Computed values

With r2SCAN meta-GGA, we obtain for the (11-20) surface of HgZn3STe3 (P3m1) (8.5 Å film) an average nearest-neighbor distance of 2.506 Å, a slab thickness d between the centres of the outermost atoms of 7.551 Å and a minimum atomic pair distance r_min of 2.244 Å.